According to r²SCAN, hexagonal Ba1 H6 Li1 Mn1 (space group P-6m2) has a formation energy of -0.3 eV/atom.
At the r²SCAN level, hexagonal As2 Cu1 Y2 (space group P63/mmc) shows an interband ε2 (3 eV) of 8.4 and an interband ε2 (5 eV) of 8.1.
At the r²SCAN+rVV10 level, Np-237 Mossbauer data on triclinic Ag1 Cs2 Np3 S8 (space group P1) shows a mean isomer shift against NpAl2 of -8 mm/s.
At the r²SCAN level, triclinic Cu9 H2 O20 P4 (space group P-1) shows a net magnetic moment of 0.0 μB/atom.